Computed values

1. monoclinic Ni$_{2}$PdFe$_{3}$ in C2/m, No. 12, +2% biaxial strain in the (001) plane, other dimensions held: PET-OMat-S (machine-learned potential) E$_{strained}$ − E$_{unstrained}$ 10.46 meV per atom, average in-plane stress (σ$_{xx}$ + σ$_{yy}$)/2 (tensile > 0) 6.624 GPa
2. Al2PSb in R3m, +1.6% biaxial strain in the (0001) plane: PET-MAD-S 1.6 (machine-learned potential) E$_{strained}$ − E$_{unstrained}$ 4.901 meV per atom, average in-plane stress (σ$_{xx}$ + σ$_{yy}$)/2 (tensile > 0) 1.951 GPa
3. rhombohedral calcium nitride bromide (Ca$_{2}$NBr) in R$\bar{3}$m, No. 166, +2.25% biaxial strain in the (0001) plane: SevenNet-0 (machine-learned potential) E$_{strained}$ − E$_{unstrained}$ 7.880 meV per atom, average in-plane stress (σ$_{xx}$ + σ$_{yy}$)/2 (tensile > 0) 2.550 GPa
4. monoclinic Ge$_{3}$SiO$_{8}$ in C2/m, No. 12, -2.4% uniaxial strain along [001]: rigid-ion Morse (force field) E$_{strained}$ − E$_{unstrained}$ 5.840 meV per atom, σ (uniaxial, tension positive) -8.537 GPa
5. orthorhombic FeNi in Fmmm, No. 69, +1% uniaxial strain along [100]: EAM (force field) E$_{strained}$ − E$_{unstrained}$ 0.375 meV per atom, σ (uniaxial, tension positive) 1.076 GPa
6. 1T-SnSe2 in P-3m1, +6.75% shear strain between [11-20] and [1-100]: MACE-MPA-0+D3(BJ) (machine-learned potential) E$_{strained}$ − E$_{unstrained}$ 11.05 meV per atom, shearing stress 2.034 GPa
7. RbVMnO6 in Imma, +2.25% biaxial strain in the (100) plane, other dimensions held: SevenNet-0 (machine-learned potential) E$_{strained}$ − E$_{unstrained}$ 7.799 meV per atom, average in-plane stress (σ$_{xx}$ + σ$_{yy}$)/2 (tensile > 0) 3.881 GPa
8. Ga$_{6}$Te$_{3}$Se$_{2}$S, two-dimensional (2D) nanosheet, +3% biaxial strain in its plane: MACE-MPA-0 (machine-learned potential) E$_{strained}$ − E$_{unstrained}$ 10.80 meV per atom, average in-plane stress σ$_{2D}$ (+ tensile, − compressive) 1.412 N/m